Simulation summary

compound; space group; system; functional; remark; theoretical electronic band gap [eV]
AlBN2; P-4m2; at 5 GPa; LDA (VWN); -; 2.54
V2CrW3Pt6; C2/m; -; HISS; not the ground state; 0.00
AgPd₂Ca₂; Immm, No. 71; -; rev-vdW-DF2; -; 0.00
delta′-Ti₂N; -; under biaxial strain of -1% in the (001) plane; MN15-L; -; 0.00